DFT results

PBE0-D3(BJ)//ωB97X-D3(BJ) run on gas-phase dissociation MoO(OMe) → Mo(OMe) + O (remark: not checked against measurements) finished: bond dissociation energy at 0 K = 6.50 eV
ωB97M-V//ωB97X-D3(BJ) run on unimolecular gas-phase decomposition of SiH3(NiPr2) to SiH3 + NiPr2 (remark: not checked against measurements) finished: bond dissociation energy at 0 K = 3.79 eV